Simulation summary

[PET-OMat-S (machine-learned potential)] NiAs-type barium monoxide (P6₃/mmc): average volume per atom = 21.4 A^3/atom
[HSE06 hybrid DFT] Bi₂CaCdK₂ (P4̄m2), at the lattice parameters of K₂CaCdSb₂: theoretical Eg (direct) = 0.775 eV
[DFT (PBEsol)] Au₂NbV (P4/mmm), under biaxial strain of -0.75% in the (110) plane (remark: without LO-TO splitting): ω_max(Γ) = 217 1/cm
[PET-MAD-S 1.6 (machine-learned potential)] IrLaO₆Po (P312): shear modulus (VRH average) = 39.35 GPa, Young's modulus E in the Hill approximation = 106.1 GPa, elastic stiffness constant C11 = 208.9 GPa, elastic stiffness constant C12 = 124.5 GPa, elastic stiffness constant C13 = 89.93 GPa, elastic stiffness constant C33 = 110.8 GPa